Formula	Method	Remark	Substitutional Nb energy relative to the most stable Nb site there [eV]	Relative energy of the substitutional Nb–vacancy pair on Ru sites, referenced to the most stable Nb state there [eV]
boundary diffusion of Nb in hcp Ru along the (11-22)[1-100] symmetric tilt boundary	RPBE	the same calculation in r2SCAN missed its lab check	0.00	1.89